{"formula": "Ga-Zn-O in the amorphous phase (Ga:Zn at. ratio 1:2)", "case": "Zn atom (bonded to 4 O; 4.00 Å from the defect) at an O vacancy holding two H (charge 0; as two H on metals; the missing O was bonded to 1 Ga and 3 Zn; nearest metals Zn at 2.0 Å, Ga at 2.2 Å, Zn at 2.3 Å, Zn at 2.3 Å and Ga at 3.3 Å)", "xc": "r2SCAN meta-GGA", "remark": "such values missed their lab check; a learned potential made the glass", "electric quadrupole interaction constant C_Q(⁶⁷Zn) [MHz]": -12.4, "EFG asymmetry parameter η": 0.88}